According to DFT (r2SCAN), AuSbAs (P2$_1$3, #198) has a bulk modulus K of 90 GPa.

At the PET-OMAD-S (machine-learned potential) level, the Ag-Cu-Al compound AgCuAl (Imma, #74) shows a bulk modulus K of 111 GPa.

According to PET-OMat-S (machine-learned potential), CrBO4 (I-4) has a bulk modulus K of 33 GPa.

According to GFN1-xTB (tight binding), PbTe (lead telluride) (P6$_3$/mmc, #194) (optimized from the NiAs prototype) has a bulk modulus K of 94 GPa. As measured, PbTe (6-coordinated, Fm-3m) has a bulk modulus of 38.9 GPa.

At the DFT-PBEsol level, LiVRuSi (F-43m) shows a bulk modulus K of 193 GPa.

At the DFT-PBEsol level, InAl$_4$Sb$_4$As (I$\bar{4}$, #82) shows a bulk modulus K of 55 GPa.

According to MACE-MPA-0 (machine-learned potential), the Pt-Pb-Ga compound Pt$_2$PbGa$_2$ (P6$_3$/mmc, #194) has a bulk modulus K of 87 GPa.

According to SevenNet-l3i5 (machine-learned potential), the Sc-Ti-Mn compound ScTi$_2$Mn$_3$ (P4/mmm, #123) has a bulk modulus K of 125 GPa.

At the PET-MAD-S 1.6 (machine-learned potential) level, RbInP (rubidium indium phosphide) (C2/m, #12) shows a bulk modulus K of 29 GPa.

According to DFT-PBEsol, SrAg$_6$As$_2$ (strontium silver arsenide) (P4/mmm, #123) has a bulk modulus K of 81 GPa.

According to PET-MAD-S 1.6 (machine-learned potential), PdSiTe (Pca21) has a bulk modulus K of 100 GPa.

According to PET-OMat-S (machine-learned potential), ordered Hf$_{0.2}$Zr$_{0.8}$Zn (P4/mmm, #123) has a bulk modulus K of 106 GPa.